First-principles data

At the HSE06 level, H interstitial in low-density amorphous InGaZnO4 (5.24 g/cm³) (mean over 4 sites with 1 In + 1 Zn around the site) (remark: a learned potential made the glass; not checked against measurements; in r2SCAN it would probably ionise first at some sites) shows a ΔE‡ of the lowest-barrier H hop among metals, defect charge -1 of 0.63 eV.
According to CCSD(T)//ωB97X-D3(BJ), the dissociative (e,2e) reaction of gas-phase AsF2Br leading to neutral AsF2 and the Br⁺ ion (remark: not checked against measurements) has a thermochemical onset at 0 K of 14.50 eV.
According to r²SCAN, lithium- and aluminum-codoped wurtzite ZnO, with 16.7% and 16.7% of cation sites occupied, respectively (stress-free, one quasi-random Zn32Li8Al8O48 cell) (remark: the same calculation in r2SCAN+rVV10 missed its lab check) has an εxx^∞ (x ⊥ c) of 3.67 and an ε∞ parallel to c of 3.75.
At the PBE0-D3(BJ) level, gaseous [TaMe5]2 shows a shortest Ta-C distance, centre to ligand of 2.135 Å, a r_max(Ta–C), central atom to ligand of 2.163 Å, an intrinsic atomic orbital partial charge on the central tantalum of 1.58 e, a central-atom Ta charge from Bader charge analysis of 2.37 e and a through-space distance between the two central atoms of 5.642 Å.
At the rev-vdW-DF2 level, CH2CHCHCH2O on Ru(10-11) (remark: this method missed its lab check) shows an energy of formation from CH4(g), H2O(g) and H2(g) of 2.12 eV.
At the PBEsol (partly with r²SCAN force constants) + T-matrix and Boltzmann transport level, Se at the O position in MgO (neutral, 1e20 defects/cm³) (remark: the same calculation in r2SCAN missed its lab check) shows an average defect scattering rate of 2 THz phonons from the force-constant difference alone of 0.26 ns⁻¹, an average defect scattering rate of 3 THz phonons from the force-constant difference alone of 1.8 ns⁻¹, an average defect scattering rate of 4 THz phonons from the force-constant difference alone of 8.7 ns⁻¹, an average defect scattering rate of 6 THz phonons from the force-constant difference alone of 210 ns⁻¹, an average defect scattering rate of 8 THz phonons from the force-constant difference alone of 180 ns⁻¹ and an average defect scattering rate of 12 THz phonons from the force-constant difference alone of 240 ns⁻¹.
At the transition-state theory on r²SCAN+rVV10 level, a tantalum adatom on aluminum (111) (remark: this method missed its lab check on barriers; the prefactor is assumed, and may be tenfold off) shows a rate constant k_hop(25 °C) per path, easiest direction of 2.9e+10 s⁻¹, a rate constant k_hop(100 °C) per path, easiest direction of 1.1e+11 s⁻¹ and a rate constant k_hop(250 °C) per path, easiest direction of 5.1e+11 s⁻¹.
According to ωB97M-V/C-PCM//B3LYP-D4, the reaction of CH3C(O)OOH with Si(OH)(GeH3)(SiH3)2 in water to give CH3COOH and Si(OH)(SiH3)2(OGeH3) (undissociated molecules at 1 mol/L in pure water, no explicit solvent) (remark: checked against only a few measurements) has a reaction Gibbs energy ΔrG at 25 °C of -442.9 kJ mol⁻¹.
At the r²SCAN+rVV10 level, a freestanding (101)-oriented monoclinic Hf0.5Zr0.5O2 (P21/c) thin film with a thickness of 12 cation layers (Hf and Zr in alternate planes, bare) (remark: not checked against measurements) shows a vertical distance from cation layer 1 to cation layer 2, counted from the surface and averaged over the upper and lower faces of 1.250 Å, a vertical distance from cation layer 2 to cation layer 3, counted from the surface and averaged over the upper and lower faces of 1.950 Å, a vertical distance from cation layer 3 to cation layer 4, counted from the surface and averaged over the upper and lower faces of 1.619 Å, a vertical distance from cation layer 4 to cation layer 5, counted from the surface and averaged over the upper and lower faces of 1.712 Å, a vertical distance from cation layer 5 to cation layer 6, counted from the surface and averaged over the upper and lower faces of 1.671 Å and a vertical distance from cation layer 6 to cation layer 7, counted from the surface and averaged over the upper and lower faces of 1.694 Å.
According to r²SCAN, a Zn atom (bonded to 4 O; 2.68 Å from the defect) at interstitial H (charge -1; as a hydroxyl; nearest metals Ga at 2.5 Å, Ga at 2.6 Å, Zn at 2.7 Å, Zn at 2.7 Å and Zn at 3.0 Å) in amorphous 2:1:2 indium-gallium-zinc oxide (remark: not checked against measurements; a learned potential made the glass; it may ionize in a larger cell; metals trap two of the electrons, and in HSE06 such forms are almost never as stable as charge +1; includes a lasting rearrangement of the glass; without the cell's charged background, about 0.2 eV higher per unit of positive charge; with the core hole its sign may differ) has an initial-state zinc 1s core-electron binding energy minus its mean value in the film without defects of 0.16 eV and a ΔEB(Zn 1s, initial state) with respect to the same site in the defect-free cell of 0.12 eV.
At the rev-vdW-DF2 level, the reaction hfac* → CF2C(O)CHC(CF3)O* + F* on Cu(111) (hfac: hexafluoroacetylacetonate) (remark: not checked against measurements) shows a reaction energy relative to isolated adsorbed species, without coadsorbate interactions of 0.14 eV.
According to PBE0-D3(BJ)//ωB97X-D3(BJ), the gas-phase dissociative electron attachment e⁻ + SiH(NEt2)2 → SiH(NEt2) + NEt2⁻ (remark: not checked against measurements) has a thermochemical onset at 0 K of 1.64 eV.
At the HSE06 level, an interstitial Li atom in wurtzite BeO (charge +1) shows an on-site spring constant k_min of lithium in the most compliant direction of 9.9 eV/Å², an on-site force constant of Li along the intermediate principal axis of 14.7 eV/Å² and an on-site force constant of Li along the stiffest direction of 14.7 eV/Å².
According to r²SCAN ΔSCF on r²SCAN+rVV10 geometries, an O atom (in CO; bonded to C) of reacted CO (inserted into a surface Ge-Si bond) on hydrogen-passivated Si0.5Ge0.5(100)-2×1 surface (one H on each dimer atom) (coverage 0.82 per nm²) (remark: not checked against measurements; one random arrangement of the alloy; other products may be lower; less sure, as electrons probably drifted into a level that the hole pulls down) has an O 1s core-level shift (CLS) from the line of O bound to C in gas-phase CO of -7.04 eV and a final-state contribution to the O 1s core-level shift relative to O bonded to C in gas-phase CO of -4.82 eV.
According to PBEsol on rescaled r²SCAN geometries, a suspended (110)-oriented film, 1.48 nm in thickness, of IrAl in Pm-3m (7 atomic layers, 300 K, current along [1-10]) (remark: not checked against measurements) has a width-normalized ballistic conductance of 6.80 G₀/nm, a ballistic conductance normalised to cross-sectional area of 0.356 ×10¹⁵ S/m², a bulk-normalized ballistic conductance per area of 1.11 and a ratio of electrical conductivity to that of the bulk for a common constant relaxation time of 1.01.
According to HSE06 on r²SCAN geometries (VASP), P-site Si at the (111) ISF in InP in F-43m (charge -1, relative to its site in the bulk on the polar fault's lower-energy side) (remark: not checked against measurements; uncertain by about 0.005 eV from the potential step across the fault) has a site energy at 0.4 Å from the fault center toward the anion face (hexagonal stacking) of 0.028 eV, an E_seg (hexagonal stacking, 3.0 Å from the fault midplane toward the cation face) of 0.039 eV and a site energy at 3.9 Å from the fault center toward the anion face (cubic stacking) of 0.004 eV.
According to PBE0-D3(BJ)//ωB97X-D3(BJ), the gas-phase dissociative ionization e⁻ + ZnMe(OH) → Zn(OH) + CH3⁺ + 2 e⁻ (remark: not checked against measurements) has a thermochemical onset at 0 K of 13.13 eV.
According to r²SCAN-D4//ωB97X-D3(BJ), the gas-phase ion-pair formation e⁻ + BCl(NMe2) → B(NMe2)⁺ + Cl⁻ + e⁻ (remark: not checked against measurements) has a thermochemical onset at 0 K of 8.59 eV.
According to rev-vdW-DF2, AlH(N(CH3)2)2 on the Al/Sc-terminated Al3Sc(111) surface has a ΔE_ZPE upon adsorption of 0.04 eV, a net atoms-in-molecules (AIM) charge of the adsorbate of -0.48 e, a ΔΦ (after minus before adsorption) at one adsorbate per 1.16 nm² of -0.50 eV and a highest harmonic wavenumber of the adsorbate of 2994 cm^-1.
According to transition-state theory on rev-vdW-DF2//r²SCAN+rVV10, the reaction [C3H4F3S]* + MoO2Cl2 → Cl* + [C3H4F3S]MoO2Cl at a full inhibitor layer of CF3C2H4SH (bound by CF3C2H4SH + OH* → C3H4SF3* + H2O; 2.7 per nm²) on a-Al2O3 (7.2 OH/nm²) (1.11 nm² cell, gas at 10 Pa) (remark: not checked against measurements; no saddle was found; one patch of a glass that a learned potential made; the products lie above the transition state; the slab has a lower form; with estimated vibrations) has a lg(r_net / s⁻¹) per site, competing pathways excluded, T = 250 °C of 4.2, a lg(r_net / s⁻¹) per site, competing pathways excluded, T = 400 °C of 4.2 and a lg(r_net / s⁻¹) per site, competing pathways excluded, T = 550 °C of 4.1.
At the HSE06 level, a Si vacancy close to the interface of a Si0.5Ge0.5 epilayer pseudomorphically strained to Si(001) (0.7 Å into the Si0.5Ge0.5 from interface 1, at a site bonded to 2 Ge + 2 Si, Fermi level at the VBM of Si0.5Ge0.5, against Si) (remark: one site in one model; not checked against measurements) shows a ΔHf (q = 0) of 3.29 eV, a ΔHf (q = -1) of 3.56 eV and a ΔHf (q = -2) of 4.11 eV.
At the r²SCAN+rVV10 level, N(O) substitutional point defect at the 180° domain wall with (100) wall plane in FE orthorhombic Pca2_1 HfO2 (with the tetragonal pattern kept and the polar layers in register, charge -1, defect at (0.25, 0.25, 0.25) of the non-polar parent's cell, 4-fold O site, one defect per 51 Å² of wall, wall moving with oxygen staying in its cation tetrahedron) (remark: not checked against measurements; depends on the cell's width) shows a pristine-wall migration barrier for the same area of wall of 0.308 eV.
According to DD-r²SCAN, Mg on Ga's site in beta-Ga2O3 in C2/m (on the Ga site with 6 O neighbours at a mean 2.00 Å, net spin 2 μB at charge +1 and 1 μB at charge 0, in a metastable form at charge 0) has a (1+/0) charge transition level above the VBM of 1.21 eV and a (1+/0) charge transition level below the CBM of 4.33 eV.
At the transition-state theory on r²SCAN+rVV10 level, the etch step (*N)2(*NH)SiF + CH3F(g) → (*N)2SiF2 + *NH(CH3) (CH3F breaking the Si-N back bond (to *NH)) on β-Si3N4(0001) surface with 6.0 F atoms and 6.0 NH groups per nm² (1.50 nm² cell) (remark: this method missed its lab check on barriers; a lower path may exist) shows a base-10 logarithm of the reaction rate in s⁻¹ per unoccupied site, starting from the gaseous reactant at 1 Torr and 25 °C of -55.1, a base-10 logarithm of the reaction rate in s⁻¹ per unoccupied site, starting from the gaseous reactant at 1 Torr and 250 °C of -30.9, a base-10 logarithm of the reaction rate in s⁻¹ per unoccupied site, starting from the gaseous reactant at 1 Torr and 600 °C of -17.8, a log₁₀[k(25 °C)/s⁻¹] for reaction from the adsorbed complex of -51.2, a log₁₀[k(250 °C)/s⁻¹] for reaction from the adsorbed complex of -24.6 and a log₁₀[k(600 °C)/s⁻¹] for reaction from the adsorbed complex of -10.4.
At the optB88-vdW//rev-vdW-DF2 level, the loss of one H atom from adsorbed CH3NHCH2 to the Ni(111) surface, leaving CH3NHCH* and H* (remark: not checked against measurements) shows a reaction energy relative to isolated adsorbed species, without coadsorbate interactions of -0.01 eV.
According to ωB97M-V/SMD//B3LYP-D4 with no outer waters and a literature proton hydration energy, the aqueous half-reaction [Ru(NH3)3(H2O)3]³⁺ + e⁻ ⇌ [Ru(NH3)3(H2O)3]²⁺ (remark: this method missed its lab check; the method's mean absolute error on like measurements is 0.49 V) has a standard electrode potential vs SHE of 0.74 V.
According to r²SCAN-D4//PBE0-D3(BJ), the gas-phase reaction Al(iBu)3 + H2O → Al(iBu)2(OH) + isobutane (remark: not checked against measurements; the reactants first form a complex; the barrier from the reactants' complex may be much higher) has a one-step enthalpic barrier at 298 K, measured from the isolated reactants of -28.8 kJ mol⁻¹.
At the LDA on r²SCAN geometries level, slip by 1/2[1-10] on the (111) plane in GaAs in F-43m (in the glide set) (remark: not checked against measurements) shows a γus (normal relaxation only) of 3509 mJ/m².
According to PBEsol ΔSCF on r²SCAN+rVV10 geometries, a Cl atom (bonded to Si; one of 2 alike) of intact adsorbed Si2Cl6 on Rh(111) (clean surface) (coverage 1.01 per nm²) (remark: its lab check passed, but had no case like this; at best metastable, as a reacted form is lower; a charge-transfer final state, so the main line may lie higher) has a Cl 2p3/2 BE (vs. EF, one-point calibration to experiment) of 199.67 eV.
At the rev-vdW-DF2 level, the reaction Mo(PhEt)2(g) + 22 CH3CH(CH3)OH(g) → Mo(s) + 22 CH3C(CH3)O(g) + 16 CH4(g) (PhEt: ethylbenzene) (remark: this method missed its lab check, putting depositions too far uphill) shows a reaction energy (electronic) of -0.19 eV, a reaction free energy at 200 °C with each gas at 1 bar of -14.80 eV, a reaction free energy at 300 °C with each gas at 1 bar of -17.38 eV and a reaction free energy at 400 °C with each gas at 1 bar of -19.95 eV.
According to HSE06, a Ga dangling bond (backed by three N) with added H near the interface of SiO2 on the polar faces of GaN (0.7 Å into the GaN from interface 1, the Ga face, (0001), of GaN against SiO2) (remark: one site in one model; a lower structure may be missing; not checked against measurements) has a binding energy (positive if bound) relative to interstitial H 4.8 Å into the GaN (Fermi level at the CBM of GaN) of 2.84 eV.
At the HSE06 level, LiPdGa2 in Fm-3m (r2SCAN structure) shows a ballistic conductance per unit area across the (001) plane of 0.626 ×10¹⁵ S/m², a ballistic conductance per unit area across the (110) plane of 0.642 ×10¹⁵ S/m² and a ballistic conductance per unit area across the (111) plane of 0.670 ×10¹⁵ S/m².